Calculated properties

When gaseous Si(NHSiMe3) (name: (trimethylsilylamido)silicon) is calculated with ωB97M-V//ωB97X-D3(BJ) (remark: a ground state's spin is unsure), the Si 3p weight in the excess-electron MO of the relaxed anion is 87 %, the N 2p weight in the excess-electron MO of the relaxed anion is 9 % and the r_rms of the extra electron's orbital in the relaxed anion is 2.2 Å. We ran r²SCAN+rVV10 on a parallel-plate capacitor of wurtzite-type AlN(0001) with both Pt(111) plates grounded (idealized single-domain stack with sharp interfaces, film of 8 cation planes, its in-plane lattice imposed on cubic close-packed Pt) (remark: not checked against measurements; an electrode reconstructed) and found that its Pz(film center)/Pz(bulk) is 100 %. When Si3Ge (P-4m2) with a substitutional C concentration of 2.5×10²⁰/cm³ (0.694% of Si lattice sites) (ordered alloy, periodic array of neutral dopants, site beside 4 Si, at the undoped r2SCAN lattice, site symmetry -42m, no spin-orbit coupling) is calculated with LAK on r²SCAN geometries (remark: not checked against measurements; another form is close in energy, and other methods may prefer it), the number of free carriers per dopant atom in the host bands is 0.00. We ran optB88-vdW//rev-vdW-DF2 on HCHO* → HCO* + H* on Ni(111) (remark: not checked against measurements) and found that its reaction energy with each species adsorbed separately is -0.32 eV.